Simulation summary

Compound & Case & Functional & Remark & Result \\
\hline
amorphous gallium zinc oxide with an atomic Ga:Zn ratio of 2:1 & Zn atom (neighbours O at 1.96, 1.99 and 2.36 Å; nearest metal Zn at 2.86 Å; 1.81 Å from the defect) with the most spin in its sphere at an O vacancy (charge +1; the missing O was bonded to 2 Ga and 2 Zn; nearest metals Zn at 1.8 Å, Zn at 1.8 Å, Ga at 2.1 Å, Ga at 2.4 Å and Ga at 3.5 Å) & LAK on r2SCAN geometries & a learned potential made the glass; this form is never the stable one in HSE06 & s contribution to the local spin moment in the PAW sphere 0.105 electrons; l = 1 projected spin population in the atom's PAW augmentation sphere 0.057 electrons; d-projected spin population within the atomic PAW sphere 0.004 electrons \\
amorphous In-Ga-Zn oxide (In:Ga:Zn = 3:1:1) & In atom (neighbours O at 2.09, 2.09, 2.16 and 2.24 Å; H at 2.23 Å; nearest metal Ga at 2.83 Å; 2.1 Å from the defect) at an O vacancy with one H 3.0 Å away (charge 0; as H on metal; the missing O was bonded to 2 In, 1 Ga and 1 Zn; the metals nearest to the vacant site are In at 2.0 Å, In at 2.1 Å, In at 2.5 Å, Zn at 2.6 Å and Ga at 3.2 Å) & DFT-r2SCAN & a learned potential made the glass; this form is never the stable one in HSE06 & s contribution to the local spin moment in the PAW sphere 0.044 electrons; l = 1 projected spin population in the atom's PAW augmentation sphere 0.036 electrons; d-projected spin population within the atomic PAW sphere 0.009 electrons \\
amorphous In-Ga-Zn oxide (In:Ga:Zn = 4:1:1) & O atom (neighbours In at 2.15 Å (which has 4 O), In at 2.22 Å (5 O), In at 2.27 Å (6 O), In at 2.31 Å (6 O); 2.85 Å from the defect) at an O vacancy with one H 2.9 Å away (charge 0; as H on metal; the missing O was bonded to 3 In and 1 Zn; the metals nearest to the vacant site are In at 2.1 Å, In at 2.2 Å, Zn at 2.3 Å, In at 2.3 Å and In at 3.6 Å) & DFT-r2SCAN & a learned potential made the glass; it may ionize in a larger cell; this form is never the stable one in HSE06 & s contribution to the local spin moment in the PAW sphere 0.005 electrons; l = 1 projected spin population in the atom's PAW augmentation sphere 0.045 electrons \\